First-principles data

Crystal & Case & Theory & Remark & Dopant formation energy with H$_2$O and hexagonal La$_2$O$_3$ as sources and monoclinic HfO$_2$ as sink [eV per La] & Vacuum-level shift on doping at the face where the level was initially higher minus that at the face where it was initially lower [eV] \\
\hline
slab model of the monoclinic Hf$_{0.5}$Zr$_{0.5}$O$_2$ (001) surface (P21/c, free-standing, 6 cation layers) & Hf and Zr in alternate planes, 2×1 cell, bare, doped with 1 La for Hf and 1 interstitial H per 53 Å² cell, dopants in the outermost cation layer at the face with the lower vacuum level before doping & r²SCAN on r²SCAN+rVV10 geometries & not checked against measurements & -2.233 & 0.55 \\